First-principles data

DFT (r2SCAN) gives HgAs2O6 in P-31m an effective hole mass mh* along the direction of largest mass of 1.33 m_e, a separation ΔE between the top valence band and the next lower band at the hole band edge of 0.04 eV, a minimum energy separation to the next conduction band for states near the CBM of 3.98 eV, a smallest separation ΔE_min to the next band for near-edge hole states of 0.00 eV, a magnitude of the exchange splitting of the conduction band edge of 0.00 eV and an abs(Ev↑ − Ev↓) of 0.00 eV.
DFT (r2SCAN) gives CaBi2Sb2O9 in Fmm2 an effective hole mass mh* along the direction of largest mass of 45.76 m_e, a separation ΔE between the top valence band and the next lower band at the hole band edge of 0.17 eV, a minimum energy separation to the next conduction band for states near the CBM of 1.61 eV and a smallest separation ΔE_min to the next band for near-edge hole states of 0.09 eV.
DFT (r2SCAN) predicts that TeSe2 in C2 has an effective hole mass mh* along the direction of largest mass of 0.69 m_e, a smallest vertical energy distance from the hole band to the next band near the VB edge of 1.57 eV and a minimum energy separation to the next conduction band for states near the CBM of 1.46 eV.
r2SCAN+rVV10 gives AsTe4I in P3m1 an effective hole mass mh* along the direction of largest mass of 0.83 m_e, a separation ΔE between the top valence band and the next lower band at the hole band edge of 0.50 eV, a minimum energy separation to the next conduction band for states near the CBM of 0.35 eV, a smallest separation ΔE_min to the next band for near-edge hole states of 0.34 eV and an average effective mass of the heavier carrier of 0.54 m_e.
DFT (r2SCAN) predicts that BaAg2MgV2O8 in P-3 (remark: or more) has an effective hole mass mh* along the direction of largest mass of 50 m_e.
r2SCAN+rVV10 predicts that PbFCl-type CaHBr has an effective hole mass mh* along the direction of largest mass of 2.73 m_e, a separation ΔE between the top valence band and the next lower band at the hole band edge of 0.19 eV, a minimum energy separation to the next conduction band for states near the CBM of 0.60 eV, a smallest separation ΔE_min to the next band for near-edge hole states of 0.07 eV, a magnitude of the exchange splitting of the conduction band edge of 0.00 eV and an abs(Ev↑ − Ev↓) of 0.00 eV.
PBE+D3 predicts that Sb2Br3Cl3 in R3 has an effective hole mass mh* along the direction of largest mass of 0.62 m_e, a hole DOS mass of 0.58 m_e, a separation ΔE between the top valence band and the next lower band at the hole band edge of 0.78 eV, a smallest separation ΔE_min to the next band for near-edge hole states of 0.68 eV, a mean effective mass ratio max(me*, mh*)/min(me*, mh*) of 1.35 and an average effective mass of the heavier carrier of 0.83 m_e.
r2SCAN+rVV10 gives Tl2PdSiS4 in I4/mcm an effective hole mass mh* along the direction of largest mass of 1.17 m_e, a separation ΔE between the top valence band and the next lower band at the hole band edge of 0.57 eV, an average effective mass of the heavier carrier of 0.55 m_e and a contrast between the preferred directions of electrons and holes of 17.5.
r2SCAN+rVV10 gives TlInCl2 in Pmmn an effective hole mass mh* along the direction of largest mass of 2.32 m_e, a separation ΔE between the top valence band and the next lower band at the hole band edge of 0.07 eV, a minimum energy separation to the next conduction band for states near the CBM of 0.08 eV, a smallest separation ΔE_min to the next band for near-edge hole states of 0.00 eV and a mean in-plane effective mass of holes mh* of 0.34 m_e.
DFT (r2SCAN) gives beta-As2Te3 in R-3m an effective hole mass mh* along the direction of largest mass of 0.16 m_e, a separation ΔE between the top valence band and the next lower band at the hole band edge of 0.40 eV, a minimum energy separation to the next conduction band for states near the CBM of 0.19 eV, a smallest separation ΔE_min to the next band for near-edge hole states of 0.31 eV and a r2SCAN n-type Fermi surface complexity factor Nv*K* of 5.3. Experiment gives As2Te3 (monoclinic, P21/c) a hole mass of 0.5 m_e (density-of-states).
DFT (r2SCAN) predicts that Sr3SiO5 in P4/ncc has an effective hole mass mh* along the direction of largest mass of 10.19 m_e, a separation ΔE between the top valence band and the next lower band at the hole band edge of 0.00 eV, a minimum energy separation to the next conduction band for states near the CBM of 0.28 eV, a smallest separation ΔE_min to the next band for near-edge hole states of 0.00 eV, a magnitude of the exchange splitting of the conduction band edge of 0.00 eV and an abs(Ev↑ − Ev↓) of 0.00 eV.
DFT (r2SCAN) predicts that wurtzite-derived β-CuGaO2 has an effective hole mass mh* along the direction of largest mass of 32.68 m_e, a separation ΔE between the top valence band and the next lower band at the hole band edge of 0.00 eV, a min[E_CB2(k) − E_CB1(k)] for k near the CBM of 3.19 eV and a smallest separation ΔE_min to the next band for near-edge hole states of 0.00 eV.
DFT (r2SCAN) predicts that KFeSe2 in C2/m has an effective hole mass mh* along the direction of largest mass of 5.285 m_e and a separation ΔE between the top valence band and the next lower band at the hole band edge of 0.24 eV.
DFT (r2SCAN) gives BiBO3 in Cc an effective hole mass mh* along the direction of largest mass of 6.76 m_e, a separation ΔE between the top valence band and the next lower band at the hole band edge of 1.15 eV, a minimum energy separation to the next conduction band for states near the CBM of 0.84 eV and a smallest separation ΔE_min to the next band for near-edge hole states of 0.64 eV.
r2SCAN+rVV10 gives Tl2FeGaSe4 in P-4m2 (remark: or more) an effective hole mass mh* along the direction of largest mass of 50 m_e.
r2SCAN+rVV10 gives AgInTe2 in I-42d an effective hole mass mh* along the direction of largest mass of 0.52 m_e, a separation ΔE between the top valence band and the next lower band at the hole band edge of 0.10 eV, a minimum energy separation to the next conduction band for states near the CBM of 1.49 eV, a smallest separation ΔE_min to the next band for near-edge hole states of 0.03 eV, a magnitude of the exchange splitting of the conduction band edge of 0.00 eV and an abs(Ev↑ − Ev↓) of 0.00 eV.